Computed values

Compound; Space group; System; Functional; Remark; Heat of formation [eV/atom]
NbIr2Cu; P4/mmm; -; PBEsol; -; -0.33
WS2O; P6/mmm; -; r2SCAN; -; -0.84
CaLiZrIn; F-43m; -; HSE06; -; -0.03
CTiV; P-3m1; superlattice period 2 + 2; LDA; doubtful: it includes the strain energy of another functional's geometry; -0.57
CuAgGa2S2Se2; P1; -; PBEsol; -; -0.49
CsLuS2; P63/mmc; -; rMS-RPBEl; -; -1.75
Sc2In2AlN5; R3m; -; HSE06; -; -0.90
ScCuHfS4; Imma; -; GAM; doubtful: it includes the strain energy of another functional's geometry; -1.07